Computed values

HSE06 (relaxed in HSE06) predicts that the F dopant at the O site of amorphous In-Zn-O with cation ratio In:Zn = 1:5 (site: O, original coordination: 4 Zn (1.93, 1.99, 2.04, 2.07 Å)) (remark: a learned potential made the glass; not checked against measurements; one site in one model) has a Fermi level, counted upwards from the conduction band minimum, at which the ion takes two electrons and parts into a neutral O vacancy and a distant ion (charge +1) of 1.42 eV.
HSE06 gives F_O in amorphous In-Ga-Zn-O (In:Ga:Zn = 1:3:6) (on O site, pre-defect bond distances to Ga/Zn/In = 1.83/2.04/2.13 Å) (remark: a learned potential made the glass; not checked against measurements; one site in one model) a Fermi level, counted upwards from the conduction band minimum, at which the ion takes two electrons and parts into a neutral O vacancy and a distant ion (charge +1) of 0.07 eV.
HSE06 (relaxed in HSE06) gives F_O in amorphous In-Ga-Zn-O (In:Ga:Zn = 3:1:2) (oxygen position formerly bound to one gallium (1.90 Å) and two indium atoms (2.04, 2.20 Å)) (remark: a learned potential made the glass; not checked against measurements; one site in one model) a Fermi level, counted upwards from the conduction band minimum, at which the ion takes two electrons and parts into a neutral O vacancy and a distant ion (charge +1) of 0.64 eV.
HSE06 predicts that the F dopant at the O site of amorphous Ga-Zn-O with cation ratio Ga:Zn = 1:5 (O site with d(O–Ga) = 1.82 Å and d(O–Zn) = 1.96, 2.02, 2.38 Å in the defect-free cell) (remark: a learned potential made the glass; not checked against measurements; one site in one model) has a Fermi level, counted upwards from the conduction band minimum, at which the ion takes two electrons and parts into a neutral O vacancy and a distant ion (charge +1) of 0.16 eV.
HSE06 predicts that the F dopant at the O site of amorphous In-Zn-O with cation ratio In:Zn = 1:1 (O site, d(O–Zn) = 1.93, 1.95, 2.18 Å and d(O–In) = 2.05 Å in the defect-free cell) (remark: a learned potential made the glass; not checked against measurements; one site in one model) has a Fermi level, counted upwards from the conduction band minimum, at which the ion takes two electrons and parts into a neutral O vacancy and a distant ion (charge +1) of 0.49 eV.